Computed values

| Crystal | Theory | Remark | Work of separation per unit area [J/m²] |
|---|---|---|---|
| P6/mmm LaCu2(0001) on P63/mmc Al5C3N(0001) | r²SCAN+rVV10 | this method failed a lab check: work of separation | 1.49 |